Calculated properties

Sr6PtBi2(10-10) (P-62m, No. 189), slab thickness = 22.9 Å / optPBE-vdW / mean density of states in a window of roughly ±0.2 eV centred on EF: 0.728 states/eV per atom
Pt2Ni3(110) (I4/mmm, No. 139), slab thickness = 5.7 Å / r2SCAN / mean density of states in a window of roughly ±0.2 eV centred on EF: 1.032 states/eV per atom / spin polarization near the Fermi level: -57.01 % / maximum local spin moment: 1.060 μ_B